{"formula": "melt-quenched amorphous InGaZnO₄ (quench rate 270 K/ps)", "case": "O atom (bonded to 1 In, 1 Ga and 1 Zn; 3.74 Å from the defect) at interstitial H (charge -1; as a hydroxyl; nearest metals Zn at 2.3 Å, In at 2.5 Å, In at 2.6 Å, In at 2.7 Å and In at 2.9 Å)", "xc": "LAK on r2SCAN geometries", "remark": "such values missed their lab check; a learned potential made the glass; metals trap two of the electrons, and in HSE06 such forms are almost never as stable as charge +1", "quadrupole coupling C_Q of ¹⁷O [MHz]": 4.67}